HZO (HfZrO4) (Pc, #7), complex formed by a H interstitial and W at the Hf position, net spin moment: 1 μB for charge -2, 0 μB for charge -3, metastable defect configuration for charge -3
functional: r2SCAN
remark: such values missed their lab check
relaxation energy in charge state -2, from the equilibrium geometry of charge state -3: 0.67 eV
Huang–Rhys factor S for relaxation in charge state -2 from the geometry of charge state -3: 18
effective mode energy in charge state -2, one-dimensional -2/-3 configuration coordinate: 27 meV
relaxation energy in charge state -3, from the equilibrium geometry of charge state -2: 0.58 eV
Huang–Rhys factor S for relaxation in charge state -3 from the geometry of charge state -2: 15
effective mode energy in charge state -3, one-dimensional -2/-3 configuration coordinate: 25 meV

monoclinic hafnium dioxide (P2_1/c, #14), complex formed by an O-site vacancy and Lu at the Hf position, O site with Hf coordination number 3 and average bond distance 2.08 Å, supercell moment 0 μB for charge -1, 1 μB for charge -2
functional: HSE06
remark: the pair isn't bound at some charges; such values missed their lab check
relaxation energy in charge state -1, from the equilibrium geometry of charge state -2: 0.82 eV
Huang–Rhys factor S for relaxation in charge state -1 from the geometry of charge state -2: 20
effective mode energy in charge state -1, one-dimensional -1/-2 configuration coordinate: 32 meV
effective mode energy in charge state -2, one-dimensional -1/-2 configuration coordinate: 31 meV

cubic yttrium(III) oxide, Fe at the Y position, on Y bonded to 6 O at 2.28 Å on average, magnetization 4 μB per cell at charge -1 and 3 μB per cell at charge -2, not the lowest-energy form at charge -1
functional: HSE06
remark: such values missed their lab check
relaxation energy in charge state -1, from the equilibrium geometry of charge state -2: 1.32 eV
Huang–Rhys factor S for relaxation in charge state -1 from the geometry of charge state -2: 45
effective mode energy in charge state -1, one-dimensional -1/-2 configuration coordinate: 25 meV
relaxation energy in charge state -2, from the equilibrium geometry of charge state -1: 1.27 eV
Huang–Rhys factor S for relaxation in charge state -2 from the geometry of charge state -1: 38
effective mode energy in charge state -2, one-dimensional -1/-2 configuration coordinate: 28 meV

B4 zinc(II) oxide, P at the O position, spin-polarized, total moment 1 μB at charge state 0 and 0 μB at charge state -1
functional: DD-r²SCAN
remark: such values missed their lab check
relaxation energy in charge state 0, from the equilibrium geometry of charge state -1: 0.65 eV
Huang–Rhys factor S for relaxation in charge state 0 from the geometry of charge state -1: 21
effective mode energy in charge state 0, one-dimensional 0/-1 configuration coordinate: 24 meV
relaxation energy in charge state -1, from the equilibrium geometry of charge state 0: 0.67 eV
Huang–Rhys factor S for relaxation in charge state -1 from the geometry of charge state 0: 22
effective mode energy in charge state -1, one-dimensional 0/-1 configuration coordinate: 25 meV